{"compound": "low-density a-InGaZnO4 model with ρ = 5.53 g·cm⁻³", "system": "Zn atom (with a share of the trapped electrons; neighbours O at 1.88, 2.14 and 2.14 Å; nearest metal In at 2.60 Å; 3.89 Å from the defect) at an O vacancy holding one H (charge -1; as H on metal; the missing O was bonded to 1 In and 2 Ga; nearest metals Ga at 1.6 Å, In at 2.3 Å, Ga at 2.6 Å, Zn at 3.5 Å and Ga at 3.5 Å)", "method": "HSE06 ΔSCF on r²SCAN geometries", "remark": "not checked against measurements; a learned potential made the glass; metals trap two of the electrons, and in HSE06 such forms are almost never as stable as charge +1; includes a lasting rearrangement of the glass; without the cell's charged background, about 0.2 eV higher per unit of positive charge", "Zn 2p XPS binding energy shift vs. the mean over Zn atoms in the defect-free film [eV]": -0.01}